{"compound": "monoclinic ZrO2", "space_group": "P21/c", "system": "C on O's site next to Hf on Zr's site, charge +3, spin 1/2, on the O site with 3 Zr at a mean 2.09 Å, about C1 symmetry, nucleus: Zr with 7 O at 2.09 to 2.23 Å, 2.92 Å from the atom with the most spin", "method": "DFT-HSE06", "remark": "the isotropic part is numerically unsure by about 3 MHz; the isotropic part lacks core polarization", "principal ⁹¹Zr hyperfine value (smallest in size) [MHz]": -6.53, "principal ⁹¹Zr hyperfine value (middle in size) [MHz]": -6.66, "principal ⁹¹Zr hyperfine value (largest in size) [MHz]": -12.1}
{"compound": "ordered Hf₀.₅Zr₀.₅O₂", "space_group": "Pc, No. 7", "system": "(Al_{Hf} + Ga_{Hf}) complex, polar orthorhombic phase, Hf and Zr in alternate (001) planes, charge -1, spin 1/2, about C1 symmetry, nucleus: Zr with 7 O at 2.02 to 2.31 Å, 2.22 Å from the atom with the most spin", "method": "DFT-HSE06", "remark": "this charge is never the stable one; the isotropic part is numerically unsure by about 3 MHz; the isotropic part lacks core polarization", "principal ⁹¹Zr hyperfine value (smallest in size) [MHz]": 5.44, "principal ⁹¹Zr hyperfine value (middle in size) [MHz]": 6.69, "principal ⁹¹Zr hyperfine value (largest in size) [MHz]": 7.28}